Calculated properties

Within hybrid DFT (HSE06), K atom adsorbed on the surface of a freestanding 1T-PtS2 monolayer (remark: such sites, shapes and spins missed their lab check) is found to have an elevation of the potassium atom above the sheet's outer plane of atoms with charge 0 of 2.32 Å, a q_Bader(K), charge state 0 of 0.90 e, a net spin magnetic moment (q = -1) of 0.0 μ_B, a distance from K to the nearest S atom, charge state q = -1 of 3.00 Å, an elevation of the potassium atom above the sheet's outer plane of atoms with charge -1 of 2.09 Å and a q_Bader(K), charge state -1 of 0.86 e.